otherwise unpassivated InP(110) surface, reaction H* + H* → H2(g) (recombinative desorption) at two bonded surface atoms (In-H and P-H), cell cross-section 1.47 nm² parallel to the surface by r2SCAN+rVV10 => d(H–H) at the TS (bond formed) 1.14 Å, TS bond length of the In–H bond that is cleaved 1.88 Å, TS bond length of the P–H bond that is cleaved 1.71 Å, lower bound on the imaginary frequency of the transition state 1256 1/cm
β-Si3N4(0001) surface with 6.0 NH2/nm² and 6.0 NH/nm², reaction N-H* + AlH3(NEtMe2) → N-AlH2(NEtMe2)* + H2 (first ligand exchange), calculated in a cell of 1.50 square nanometers by r2SCAN+rVV10 => H–H separation in the transition state (bond formed in the reaction) 1.30 Å, TS bond length of the new Al-N bond 1.91 Å, TS bond length of the scissile N-H bond 1.13 Å, TS bond length of the scissile Al-H bond 2.44 Å, lower bound on the imaginary frequency of the transition state 389 1/cm
Ge(001)-(2×1):H surface, apart from the reacting sites, reaction AsH2* + H* → AsH* + H2(g) (elimination from an adsorbed fragment; the group's H leaves with the other site's H) at the two atoms of one dimer (Ge-AsH2 and Ge-H), cell cross-section 2.56 nm² parallel to the surface by r2SCAN+rVV10 => d(H–H) at the TS (bond formed) 0.78 Å, TS bond length of the As–H bond that is cleaved 2.44 Å, TS bond length of the Ge–H bond that is cleaved 2.44 Å, lower bound on the imaginary frequency of the transition state 248 1/cm